Computed values

1. monoclinic ordered K3Ta0.5Nb0.5S8 (C2): PBE ΔH_f -0.80 eV atom⁻¹